Task: estimate the HISS+SOC result for Sc4GaAs5 (No. 44) (on the lattice of In4GaAs5).
Answer: computed smallest direct gap 2.358 eV